According to r²SCAN+rVV10, Sr4BiNTe in Cmcm has an elastic stiffness constant C$_{11}$ of 83.6 GPa, an elastic stiffness constant C$_{12}$ of 19.8 GPa, an elastic stiffness constant C$_{13}$ of 22.0 GPa, an elastic stiffness constant C$_{22}$ of 84.5 GPa, an elastic stiffness constant C$_{23}$ of 20.9 GPa and an elastic stiffness constant C$_{33}$ of 82.5 GPa.
According to r2SCAN meta-GGA, Hg$_{5}$O$_{4}$Br$_{2}$ in Ibam has an elastic stiffness constant C$_{44}$ of 9.3 GPa, an elastic stiffness constant C$_{55}$ of 14.4 GPa and an elastic stiffness constant C$_{66}$ of 9.0 GPa.
According to r2SCAN meta-GGA, Ga$_{7}$ZnBa$_{2}$ in P$\bar{4}$m2 has an elastic stiffness constant C$_{11}$ of 91.0 GPa, an elastic stiffness constant C$_{12}$ of 30.1 GPa, an elastic stiffness constant C$_{13}$ of 38.3 GPa, an elastic stiffness constant C$_{33}$ of 91.5 GPa, an elastic stiffness constant C$_{44}$ of 38.3 GPa and an elastic stiffness constant C$_{66}$ of 38.1 GPa.
According to r2SCAN meta-GGA, Ga$_{3}$Fe$_{3}$Mn$_{2}$ in Pmmm has an elastic stiffness constant C$_{11}$ of 159 GPa, an elastic stiffness constant C$_{12}$ of 115 GPa, an elastic stiffness constant C$_{13}$ of 66.5 GPa, an elastic stiffness constant C$_{22}$ of 146 GPa, an elastic stiffness constant C$_{23}$ of 94.6 GPa and an elastic stiffness constant C$_{33}$ of 173 GPa.
At the r2SCAN meta-GGA level, LaNi4Au in P-6m2 shows an elastic stiffness constant C$_{11}$ of 193 GPa, an elastic stiffness constant C$_{12}$ of 111 GPa, an elastic stiffness constant C$_{13}$ of 99.9 GPa, an elastic stiffness constant C$_{33}$ of 256 GPa and an elastic stiffness constant C$_{44}$ of 56.3 GPa.
At the r²SCAN+U level, Ti3O5F in P-1 shows an elastic stiffness constant C$_{11}$ of 292 GPa, an elastic stiffness constant C$_{12}$ of 163 GPa, an elastic stiffness constant C$_{13}$ of 112 GPa, an elastic stiffness constant C$_{22}$ of 327 GPa, an elastic stiffness constant C$_{23}$ of 109 GPa and an elastic stiffness constant C$_{33}$ of 307 GPa.
At the r²SCAN+rVV10 level, FeMo2Te4 in P1 shows an elastic stiffness constant C$_{11}$ of 102 GPa, an elastic stiffness constant C$_{12}$ of 14.0 GPa, an elastic stiffness constant C$_{13}$ of 13.6 GPa, an elastic stiffness constant C$_{22}$ of 92.7 GPa, an elastic stiffness constant C$_{23}$ of 11.2 GPa and an elastic stiffness constant C$_{33}$ of 98.4 GPa.
According to r²SCAN+rVV10, ZrCrSe$_{4}$ in P2/m has an elastic stiffness constant C$_{46}$ of 4.7 GPa.